Calculated properties

Within DFT-HSE06, Mg2Zn2InNS4 (space group Pca2_1) (carriers: electrons) (remark: or more) is found to have an effective mass m* of electrons along the axis of largest mass from the HSE06 hybrid functional of 50 m₀.